At the TASK level, a vacancy on the Ga site near the interface of HfO2 and GaN (0001) (in GaN, 4.2 Å from interface 2 (GaN (000-1), N face, against HfO2), 4 N neighbours) (remark: one site in one model; the defect moves or rebonds away from this site; includes a wider rearrangement of the stack; the same calculation in HSE06 missed its lab check) shows a U_eff = E(q+1) + E(q−1) − 2E(q) at q = +2 of -0.96 eV.
According to TASK, a Ge vacancy near the interface of SiO2 on Si0.75Ge0.25(110) strained to Si (2.6 Å into the Si0.75Ge0.25 from interface 2, at a site bonded to 4 Si) (remark: one site in one model; includes a wider rearrangement of the stack; the defect moves or rebonds away from this site; not converged with the cell's size; the same calculation in HSE06 missed its lab check) has a U_eff = E(q+1) + E(q−1) − 2E(q) at q = -1 of 0.54 eV.
According to DFT-r2SCAN, interstitial nitrogen near the interface between amorphous Al2O3 and the underlying amorphous InGaZnO4 (1.1 Å into the amorphous InGaZnO4 from interface 1, bonded to 1 Ga + 2 O at charge +3, bonded to 1 Al + 1 Ga + 1 O + 1 Zn at charge -1) (remark: one site in one model; a lower electronic state wasn't relaxed; not converged with the cell's size; the same calculation in HSE06 missed its lab check) has a U_eff = E(q+1) + E(q−1) − 2E(q) at q = +2 of 0.27 eV.
At the TASK level, V_Ge near the GeO2/Ge(001) interface (5.1 Å deep on the Ge side of interface 1, 4 Ge bonds at the site) (remark: one site in one model; not converged with the cell's size; the same calculation in HSE06 missed its lab check) shows a U_eff = E(q+1) + E(q−1) − 2E(q) at q = 0 of 0.58 eV, a U_eff = E(q+1) + E(q−1) − 2E(q) at q = -1 of 0.14 eV and a U_eff = E(q+1) + E(q−1) − 2E(q) at q = -2 of 0.51 eV.
According to TASK, Ni on Si's site near the interface of pseudomorphic Si0.75Ge0.25 on Si(001) (1.9 Å deep on the Si side of interface 1, 4 Si bonds at the site) (remark: one site in one model) has a U_eff = E(q+1) + E(q−1) − 2E(q) at q = +1 of 0.14 eV, a U_eff = E(q+1) + E(q−1) − 2E(q) at q = 0 of 0.48 eV and a U_eff = E(q+1) + E(q−1) − 2E(q) at q = -1 of 0.42 eV.
According to TASK, a Ga vacancy near the interface of pseudomorphic Al0.25Ga0.75N on GaN(0001) (3.6 Å into the GaN from interface 1, the Ga face, (0001), of GaN against Al0.25Ga0.75N, at a site bonded to 4 N) (remark: one site in one model; the same calculation in HSE06 missed its lab check) has a U_eff = E(q+1) + E(q−1) − 2E(q) at q = -1 of 0.42 eV and a U_eff = E(q+1) + E(q−1) − 2E(q) at q = -2 of 0.43 eV.
At the TASK level, V_Al near the Si3N4/Al0.25Ga0.75N interface on the polar faces of Al0.25Ga0.75N (5.8 Å into the Al0.25Ga0.75N from interface 1, the metal face, (0001), of Al0.25Ga0.75N against Si3N4, site bonded to 4 N) (remark: one site in one model; the defect moves or rebonds away from this site; the same calculation in HSE06 missed its lab check) shows a U_eff = E(q+1) + E(q−1) − 2E(q) at q = +3 of 0.82 eV.
At the DFT-r2SCAN level, interstitial O near the interface of Hf0.5Zr0.5O2/SiO2 on Si(001) (1.5 Å into the amorphous SiO2 from interface 2, the first interface of SiO2 with Hf0.5Zr0.5O2, bonded to 1 O + 1 Si at charge 0, bonded to 2 Si at charge -2) (remark: one site in one model; the defect moves or rebonds away from this site; not converged with the cell's size; its depth differs with its charge; the same calculation in HSE06 missed its lab check) shows a U_eff = E(q+1) + E(q−1) − 2E(q) at q = -1 of -0.92 eV.